## tetragonal KYCo2O5 [P4/mmm]
r²SCAN linear response, mean field results
mean-field T_N from linear-response exchange constants: 1544 K

## monoclinic Na5Zr2F13 [C2/m]
r2SCAN results
modulus of elasticity in shear: 23.5 GPa
E-modulus: 61 GPa

## OH2SeCl2 [P-1]
r²SCAN+D4 results
calculated energy band gap: 1.97 eV

## triclinic Na2(OH)I [P-1]
PBE results
net magnetic moment μ: 0.00 μB per atom

## monoclinic FeSeS [P21/c]
r2SCAN results
cell volume per atom: 14.9 Å^3/atom

## orthorhombic CaYTa2N4 [Pnnm]
r2SCAN results
cell volume per atom: 12.0 Å^3/atom

## triclinic Na8Li25F33 [P-1]
r²SCAN+rVV10 results
cell volume per atom: 9.3 Å^3/atom

## monoclinic LiBi2AuSe4 [C2/c]
r²SCAN+rVV10 results
cell volume per atom: 25.4 Å^3/atom

## V5Co2B12 [Immm]
PBE results
net magnetic moment μ: 0.00 μB per atom

## rhombohedral CrH3TeO6 [R3]
r2SCAN results
density: 4.71 g/cm^3
ΔE vs. competing phases: 77 meV/atom
atomization energy per atom: 4.01 eV per atom

## orthorhombic CsCdSbS3 [Ama2]
r2SCAN results
cell volume per atom: 30.7 Å^3/atom

## cubic GdN3Se [Pm-3m]
r2SCAN results
enthalpy of formation: 0.42 eV per atom